Calculated properties

PrNiIn intermetallic (P-62m, #189)
functional: DFT-r2SCAN
Pr RMS displacement per axis at 298 K: 0.097 Å
Ni RMS displacement per axis at 298 K: 0.110 Å
In RMS displacement per axis at 298 K: 0.097 Å

K2ZrF6 (potassium zirconium fluoride) (C2/c, #15)
functional: DFT-r2SCAN
K RMS displacement per axis at 298 K: 0.127 Å
Zr RMS displacement per axis at 298 K: 0.085 Å
F RMS displacement per axis at 298 K: 0.128 Å

BaCu2SnSe4 (Ama2)
functional: r2SCAN+rVV10
Ba RMS displacement per axis at 298 K: 0.114 Å
Cu RMS displacement per axis at 298 K: 0.135 Å
Sn RMS displacement per axis at 298 K: 0.104 Å
Se RMS displacement per axis at 298 K: 0.108 Å

InOCl (Pmmn)
functional: r2SCAN+rVV10
In RMS displacement per axis at 298 K: 0.088 Å
O RMS displacement per axis at 298 K: 0.093 Å
Cl RMS displacement per axis at 298 K: 0.139 Å

MnSc2Se2S2 (Cm)
functional: DFT-r2SCAN
Mn RMS displacement per axis at 298 K: 0.112 Å
Sc RMS displacement per axis at 298 K: 0.089 Å
Se RMS displacement per axis at 298 K: 0.086 Å
S RMS displacement per axis at 298 K: 0.088 Å

BaEu2PtO5 (barium europium platinum oxide) (P-4b2, #117)
functional: DFT-r2SCAN
Ba RMS displacement per axis at 298 K: 0.091 Å
Eu RMS displacement per axis at 298 K: 0.071 Å
Pt RMS displacement per axis at 298 K: 0.062 Å
O RMS displacement per axis at 298 K: 0.098 Å

ZnCoO3 (zinc cobalt oxide) (C2/c, #15)
functional: r2SCAN+U
Zn RMS displacement per axis at 298 K: 0.082 Å
Co RMS displacement per axis at 298 K: 0.059 Å
O RMS displacement per axis at 298 K: 0.079 Å

TaS3 (tantalum sulfide) (C2/m, #12)
functional: r2SCAN+rVV10
Ta RMS displacement per axis at 298 K: 0.076 Å
S RMS displacement per axis at 298 K: 0.089 Å

SrZnPdF6 (strontium zinc palladium fluoride) (P312, #149)
functional: DFT-r2SCAN
Sr RMS displacement per axis at 298 K: 0.100 Å
Zn RMS displacement per axis at 298 K: 0.104 Å
Pd RMS displacement per axis at 298 K: 0.099 Å
F RMS displacement per axis at 298 K: 0.137 Å

Ca3Bi2Te6 (calcium bismuth telluride) (R-3m, #166)
functional: r2SCAN+rVV10
Ca RMS displacement per axis at 298 K: 0.108 Å
Bi RMS displacement per axis at 298 K: 0.117 Å
Te RMS displacement per axis at 298 K: 0.104 Å

Cr2ReO6 (P42/mnm)
functional: r2SCAN+U
Cr RMS displacement per axis at 298 K: 0.052 Å
Re RMS displacement per axis at 298 K: 0.046 Å
O RMS displacement per axis at 298 K: 0.065 Å

Ba5O(PO4)3 (P63/m)
functional: DFT-r2SCAN
Ba RMS displacement per axis at 298 K: 0.098 Å
P RMS displacement per axis at 298 K: 0.083 Å
O RMS displacement per axis at 298 K: 0.139 Å

CaSeO4·2H2O (C2/c, #15)
functional: r2SCAN+rVV10
Ca RMS displacement per axis at 298 K: 0.106 Å
H RMS displacement per axis at 298 K: 0.192 Å
Se RMS displacement per axis at 298 K: 0.097 Å
O RMS displacement per axis at 298 K: 0.137 Å

LiCuO (lithium copper oxide) (I4/mmm, #139)
functional: DFT-r2SCAN
Li RMS displacement per axis at 298 K: 0.110 Å
Cu RMS displacement per axis at 298 K: 0.099 Å
O RMS displacement per axis at 298 K: 0.086 Å

AuGa2 intermetallic (Fm-3m, #225)
functional: DFT-r2SCAN
Au RMS displacement per axis at 298 K: 0.119 Å
Ga RMS displacement per axis at 298 K: 0.119 Å

InGaS3 (P61)
functional: DFT-r2SCAN
In RMS displacement per axis at 298 K: 0.115 Å
Ga RMS displacement per axis at 298 K: 0.109 Å
S RMS displacement per axis at 298 K: 0.111 Å

half-Heusler TiPdSn
functional: DFT-r2SCAN
Ti RMS displacement per axis at 298 K: 0.073 Å
Pd RMS displacement per axis at 298 K: 0.073 Å
Sn RMS displacement per axis at 298 K: 0.074 Å

Zn2Ga2O5 (zinc gallium oxide) (R3m, #160)
functional: DFT-r2SCAN
Zn RMS displacement per axis at 298 K: 0.080 Å
Ga RMS displacement per axis at 298 K: 0.071 Å
O RMS displacement per axis at 298 K: 0.078 Å

ilmenite-type MgGeO3 (R-3)
functional: DFT-r2SCAN
Mg RMS displacement per axis at 298 K: 0.068 Å
Ge RMS displacement per axis at 298 K: 0.053 Å
O RMS displacement per axis at 298 K: 0.064 Å

Ti4TaN4 (titanium tantalum nitride) (I4/m, #87)
functional: DFT-r2SCAN
Ti RMS displacement per axis at 298 K: 0.056 Å
Ta RMS displacement per axis at 298 K: 0.051 Å
N RMS displacement per axis at 298 K: 0.058 Å

AgCd2InS4 (silver cadmium indium sulfide) (I-42m, #121)
functional: r2SCAN+rVV10
Ag RMS displacement per axis at 298 K: 0.181 Å
Cd RMS displacement per axis at 298 K: 0.141 Å
In RMS displacement per axis at 298 K: 0.122 Å
S RMS displacement per axis at 298 K: 0.126 Å

Zn3WN4 (zinc tungsten nitride) (I-42m, #121)
functional: DFT-r2SCAN
Zn RMS displacement per axis at 298 K: 0.079 Å
W RMS displacement per axis at 298 K: 0.057 Å
N RMS displacement per axis at 298 K: 0.074 Å

SrCa2CuF8 (P-1)
functional: DFT-r2SCAN
Sr RMS displacement per axis at 298 K: 0.088 Å
Ca RMS displacement per axis at 298 K: 0.093 Å
Cu RMS displacement per axis at 298 K: 0.107 Å
F RMS displacement per axis at 298 K: 0.119 Å

TiSb3S8 (R-3m, #166)
functional: r2SCAN+rVV10
Ti RMS displacement per axis at 298 K: 0.114 Å
Sb RMS displacement per axis at 298 K: 0.105 Å
S RMS displacement per axis at 298 K: 0.112 Å

LiHC2O2 (P-1, #2)
functional: DFT-r2SCAN
Li RMS displacement per axis at 298 K: 0.129 Å
H RMS displacement per axis at 298 K: 0.207 Å
C RMS displacement per axis at 298 K: 0.111 Å
O RMS displacement per axis at 298 K: 0.124 Å

CrPSeS3 (C2/m, #12)
functional: r2SCAN+rVV10
Cr RMS displacement per axis at 298 K: 0.092 Å
P RMS displacement per axis at 298 K: 0.093 Å
Se RMS displacement per axis at 298 K: 0.096 Å
S RMS displacement per axis at 298 K: 0.106 Å

LaAlTe3 (C2/m)
functional: r2SCAN+rVV10
La RMS displacement per axis at 298 K: 0.113 Å
Al RMS displacement per axis at 298 K: 0.120 Å
Te RMS displacement per axis at 298 K: 0.120 Å

Ba2CrMoO6 (I4/mmm)
functional: r2SCAN+U
Ba RMS displacement per axis at 298 K: 0.068 Å
Cr RMS displacement per axis at 298 K: 0.055 Å
Mo RMS displacement per axis at 298 K: 0.051 Å
O RMS displacement per axis at 298 K: 0.075 Å

D019 Fe3Sn (P63/mmc)
functional: DFT-r2SCAN
Fe RMS displacement per axis at 298 K: 0.090 Å
Sn RMS displacement per axis at 298 K: 0.076 Å

AgCoO2 (silver cobalt oxide) (P6_3/mmc, #194)
functional: r2SCAN+U
Ag RMS displacement per axis at 298 K: 0.075 Å
Co RMS displacement per axis at 298 K: 0.054 Å
O RMS displacement per axis at 298 K: 0.066 Å

Zn3(AsO4)2 (P21/c)
functional: DFT-r2SCAN
Zn RMS displacement per axis at 298 K: 0.101 Å
As RMS displacement per axis at 298 K: 0.084 Å
O RMS displacement per axis at 298 K: 0.109 Å

LiMg2ReN4 (Pmn21)
functional: DFT-r2SCAN
Li RMS displacement per axis at 298 K: 0.114 Å
Mg RMS displacement per axis at 298 K: 0.082 Å
Re RMS displacement per axis at 298 K: 0.061 Å
N RMS displacement per axis at 298 K: 0.082 Å